## SiH<sub>3</sub>N(CH<sub>3</sub>)<sub>2</sub>* → N(CH<sub>3</sub>)<sub>2</sub>* + SiH<sub>3</sub>* on the Si-terminated TiSi(210) surface (b < c < a)
r2SCAN+rVV10//rev-vdW-DF2 results
remark: the same calculation in rev-vdW-DF2 missed its lab check
energy barrier for the surface reaction from the adsorbed initial state: 0.63 eV
saddle-point energy with respect to the gaseous reactant: -1.09 eV

## *SiH<sub>2</sub>Cl → *SiH<sub>2</sub> + *Cl on the Co/Si-terminated CoSi(100) facet
r2SCAN+rVV10//rev-vdW-DF2 results
remark: the same calculation in rev-vdW-DF2 missed its lab check; the slab's lower magnetic state isn't used
energy barrier for the surface reaction from the adsorbed initial state: 0.10 eV

## reaction Ti(CH3CH(CH3)O)3(NH)* → Ti(CH3CH(CH3)O)2(NH)* + CH3CH(CH3)O* on N/Ti-terminated TiN(100)
r2SCAN+rVV10//rev-vdW-DF2 results
remark: the same calculation in rev-vdW-DF2 missed its lab check
energy barrier for the surface reaction from the adsorbed initial state: 1.42 eV

## AlO* + * → Al* + O* on Mo(321), with * a surface site
RPBE//rev-vdW-DF2 results
energy barrier for the surface reaction from the adsorbed initial state: 0.87 eV

## the reaction CH3NCH* → CH3N* + CH* on W(110)
r2SCAN+rVV10//rev-vdW-DF2 results
remark: the same calculation in rev-vdW-DF2 missed its lab check
energy barrier for the surface reaction from the adsorbed initial state: 0.69 eV

## Ir(111): CCH<sub>2</sub>CH<sub>2</sub>C* → 2 CH<sub>2</sub>C*
optB88-vdW//rev-vdW-DF2 results
remark: the same calculation in rev-vdW-DF2 missed its lab check
energy barrier for the surface reaction from the adsorbed initial state: 1.48 eV

## splitting of chemisorbed SiClI<sub>3</sub> into adsorbed SiI<sub>3</sub> and a chlorine adatom on Si-terminated Mo<sub>3</sub>Si(110)
rev-vdW-DF2 results
remark: this method missed its lab check; only an estimate, as no saddle converged; further bonds break past the saddle
energy barrier for the surface reaction from the adsorbed initial state: 0.57 eV
saddle-point energy with respect to the gaseous reactant: -1.87 eV

## the reaction CH3C(C)CH2* → CH3C(C)CH* + H* on Al-terminated Al3Ti(110)
RPBE//rev-vdW-DF2 results
energy barrier for the surface reaction from the adsorbed initial state: 1.33 eV

## decomposition of surface-bound SiH<sub>2</sub>CH<sub>3</sub> to surface-bound CH<sub>3</sub> and SiH<sub>2</sub> on silicon-terminated CoSi<sub>2</sub>(111)
optB88-vdW//rev-vdW-DF2 results
remark: the same calculation in rev-vdW-DF2 missed its lab check
energy barrier for the surface reaction from the adsorbed initial state: 0.76 eV

## CH<sub>2</sub>NH* → CH<sub>2</sub>* + NH* on Al/Ni-terminated NiAl(110)
rev-vdW-DF2 results
remark: this method missed its lab check
energy barrier for the surface reaction from the adsorbed initial state: 1.02 eV
saddle-point energy with respect to the gaseous reactant: -0.17 eV

## decomposition of surface-bound Nb(CH<sub>3</sub>)Cl<sub>2</sub> to surface-bound NbCl<sub>2</sub> and CH<sub>3</sub> on silicon-terminated NbSi<sub>2</sub>(10-12)
rev-vdW-DF2 results
remark: this method missed its lab check; the surface itself rearranges
energy barrier for the surface reaction from the adsorbed initial state: 0.70 eV

## dissociation of adsorbed SiCl<sub>3</sub>F into SiCl<sub>2</sub>F* and Cl* on Si-terminated t-MoSi<sub>2</sub>(112) (tetragonal)
RPBE//rev-vdW-DF2 results
remark: the reactant is unbound in this method, so this means little
energy barrier for the surface reaction from the adsorbed initial state: 0.77 eV